First-principles data

gas-phase reaction Si(nPr)(OMe)3 → Si(OMe)3 + nPr | a collision-limit estimate on ωB97M-V//PBE0-D3(BJ) (remark: not checked against measurements) | log10 of the upper limit to the high-pressure-limit rate constant (s⁻¹) at 200 °C: -23.8 | log10 of the upper limit to the high-pressure-limit rate constant (s⁻¹) at 300 °C: -16.1 | log10 of the upper limit to the high-pressure-limit rate constant (s⁻¹) at 400 °C: -10.7
silicon-I, substitutional Ta dopant (Ta_Si), ground-state configuration in each charge state | hybrid DFT (HSE06) | thermodynamic transition level ε(0/-1) relative to the valence band maximum at a hydrostatic volumetric strain of -1.5%: 0.774 eV | thermodynamic transition level ε(0/-1) relative to the valence band maximum at a hydrostatic volumetric strain of +1.5%: 0.785 eV | thermodynamic transition level 0/-1 above the valence band edge for -2% biaxial strain on (001), in the most stable defect orientation: 0.761 eV | thermodynamic transition level 0/-1 above the valence band edge for +2% biaxial strain on (001), in the most stable defect orientation: 0.682 eV | (0/-1) charge transition level above the VBM at -1% strain under uniaxial stress along [110], most favorable defect orientation: 0.726 eV | (0/-1) charge transition level above the VBM at +1% strain under uniaxial stress along [110], most favorable defect orientation: 0.754 eV
Rh (space group Fm-3m), N migration by the interstitial mechanism, under 1 bar of N2, as if the solution stayed dilute and no compound formed | r2SCAN + harmonic transition-state theory (remark: this method missed its lab check on diffusivities) | log₁₀[Φ/(atoms m⁻¹ s⁻¹)] at 100 °C: -22.0 | log₁₀[Φ/(atoms m⁻¹ s⁻¹)] at 400 °C: -4.1 | log₁₀[Φ/(atoms m⁻¹ s⁻¹)] at 800 °C: 4.3
SiHCl3/a-SiO2 (dried surface, strained exposed Si, 1.4 free OH nm⁻²), undissociated, 0.69 molecules/nm² | r2SCAN+rVV10 (remark: one small patch, and a learned potential made the glass; the surface is metastable, as it has a lower form; at best metastable, as a reacted form is lower in r2SCAN+rVV10) | E_def,surf: 0.03 eV | adsorbate strain energy (distortion/interaction analysis): 0.01 eV | interaction energy of adsorbate and substrate frozen in their adsorbed geometries: -0.61 eV | nonlocal correlation contribution to the adsorption energy (dispersion): -0.39 eV | change in zero-point energy upon adsorption: 0.02 eV | harmonic wavenumber of the highest-frequency adsorbate mode: 2341 cm-1
clean (110) surface of InP, Cl atom (bonded to Hf, and to In of the surface; one of 2 alike) of intact adsorbed HfCl4, surface coverage 0.68 nm⁻² | r2SCAN+rVV10 | internuclear distance of the chlorine-hafnium bond: 2.50 Å | chlorine–indium bond distance to the surface: 2.69 Å | height along the surface normal, measured from the adsorbate-free slab's topmost heavy atom: 1.5 Å
Br⁺ fragment ion production via e⁻ + CrOBr → CrO + Br⁺ + 2e⁻ in the gas phase | PBE0-D3(BJ)//ωB97X-D3(BJ) (remark: not checked against measurements) | thermochemical threshold at 0 K: 15.40 eV
As-doped 3C-SiC (F-43m, 7.6×10²⁰ cm⁻³, 1.56% of C sites substituted), periodically repeated neutral dopants, lattice constants fixed at the undoped r2SCAN values, no SOC | LAK on r2SCAN geometries (remark: not checked against measurements) | Fermi energy referenced to the CBM (RBA, dopant-free host, same electron density): 0.410 eV | Fermi-level density of states N(E_F) for the same number of electrons in rigid host bands: 3e+21 per eV per cm³
titanium monosilicide (TiSi) (space group Pnma, no. 62), (210) surface plane, outer planes as cut: Si2/Si2/Ti2/Ti2 at depths of 0.0/1.6/1.8/2.3 Å, axes: 6.5 × 3.6 × 5.0 Å | r2SCAN+rVV10//rev-vdW-DF2 (remark: not checked against measurements) | work function φ: 5.16 eV